DFT results

compound & system & theory & remark & d$_{NN}$(F–C) [Å] & bond-stretching force constant k between F and its nearest C neighbor [eV/Å²] & interatomic distance r(F–C) to the 2nd through 3rd closest C atoms [Å] & k$_{stretch}$(F–C) for the 2nd–3rd closest C atoms to F [eV/Å²] & F–C distance (4th nearest C atom) [Å] & F–C stretching force constant for the 4th nearest C atom [eV/Å²] \\
\hline
cubic diamond (carbon) & $\mathrm{F_{C}}$, charge state +2, 1 unpaired electron & HSE & from a small supercell, whose images affect the defect strongly & 1.48 & 2.2 & 1.91 & 0.0 & 1.92 & -1.8 \\